DFT results

When layered hexagonal (held flat) GaN with Y on 16.7% of the cation sites (clamped to the wurtzite phase's (0001) plane at +1% biaxial strain, one quasi-random Ga40Y8N48 cell) is calculated with DFT (LDA) (remark: not checked against measurements), the energy relative to the wz film is 395.6 meV per formula unit.

We ran DFT (PBEsol) on AlN:B (8.33 cat%), layered hexagonal structure with the layers fixed flat (clamped to the wurtzite phase's (0001) plane at -3% biaxial strain, one quasi-random Al44B4N48 cell) (remark: not checked against measurements) and found that its energy relative to the wz film is 568.9 meV per formula unit.

When Al$_{0.75}$Sc$_{0.25}$N:B (8.33 cat%), layered hexagonal structure with the layers fixed flat (clamped to the wurtzite phase's (0001) plane at +1% biaxial strain, one quasi-random Al32Sc12B4N48 cell) is calculated with r2SCAN+rVV10 (remark: not checked against measurements), the energy relative to the wz film is 172.3 meV per formula unit.

When AlN:Sc (16.7 cat%), layered hexagonal structure with the layers fixed flat (clamped to the wurtzite phase's (0001) plane at +3% biaxial strain, one quasi-random Al40Sc8N48 cell) is calculated with DFT (r2SCAN) (remark: not checked against measurements), the energy relative to the wz film is 143.9 meV per formula unit.

When GaN:Lu (16.7 cat%), layered hexagonal structure with the layers fixed flat (clamped to the wurtzite phase's (0001) plane at -2% biaxial strain, one quasi-random Ga40Lu8N48 cell) is calculated with DFT (LDA) (remark: not checked against measurements), the energy relative to the wz film is 554.2 meV per formula unit.

We ran r2SCAN+rVV10 on Al$_{0.67}$Sc$_{0.33}$N:B (8.33 cat%), layered hexagonal structure with the layers fixed flat (clamped to the wurtzite phase's (0001) plane at +3% biaxial strain, one quasi-random Al28Sc16B4N48 cell) (remark: not checked against measurements) and found that its energy relative to the wz film is 117.3 meV per formula unit.

When AlN:B (4.17 cat%), layered hexagonal structure with the layers fixed flat (clamped to the wurtzite phase's (0001) plane at +1% biaxial strain, one quasi-random Al46B2N48 cell) is calculated with DFT (r2SCAN) (remark: not checked against measurements), the energy relative to the wz film is 362.5 meV per formula unit.

We ran DFT (LDA) on AlN:Lu (16.7 cat%), layered hexagonal structure with the layers fixed flat (clamped to the wurtzite phase's (0001) plane at -2% biaxial strain, one quasi-random Al40Lu8N48 cell) (remark: not checked against measurements) and found that its energy relative to the wz film is 507.0 meV per formula unit.